DFT results

Calculations on the reaction Si3H8* → SiH3SiH2SiH2* + H* on Si-terminated MnP-type RhSi(011) (axes b < a < c) with rev-vdW-DF2 (remark: it probably has a faster way to split) yield a transition-state Si–H bond length for the bond being broken of 2.02 Å, an imaginary frequency of the transition state (magnitude, rigid slab) of 173 1/cm, a Q_ads^TS (Bader, net) of -0.04 e and a zero-point vibrational energy correction to the forward reaction barrier of -0.02 eV.
With rev-vdW-DF2, we obtain for the reaction SiHBr2* → SiBr2* + H* on Si-terminated HfSi(210) (axes b < c < a) a transition-state Si–H bond length for the bond being broken of 2.05 Å, an imaginary frequency of the transition state (magnitude, rigid slab) of 784 1/cm, a Q_ads^TS (Bader, net) of -0.88 e and a zero-point vibrational energy correction to the forward reaction barrier of -0.09 eV.
Calculations on SiHCl3* → SiCl3* + H* on CoSi(100) (Co/Si-terminated) with 3.2 nm⁻² of preadsorbed N,N'-dimethylacetamidinate (1.56 nm² cell, Me-amd: N,N'-dimethylacetamidinate) with rev-vdW-DF2 (remark: the layer has a lower arrangement that the search missed; a lower path may have been missed; the saddle is mainly another motion than the bond's breaking) yield a transition-state Si–H bond length for the bond being broken of 1.60 Å, an imaginary frequency of the transition state (magnitude, rigid slab) of 82 1/cm, a Q_ads^TS (Bader, net) of -0.24 e and a zero-point vibrational energy correction to the forward reaction barrier of -0.07 eV.
Calculations on the reaction SiH4* → SiH3* + H* on Si-terminated Mo3Si(110) precovered with 8.9 Si per nm² (1.35 nm² cell) with rev-vdW-DF2 yield a transition-state Si–H bond length for the bond being broken of 1.71 Å, an imaginary frequency of the transition state (magnitude, rigid slab) of 351 1/cm, a Q_ads^TS (Bader, net) of -0.16 e and a zero-point vibrational energy correction to the forward reaction barrier of -0.07 eV.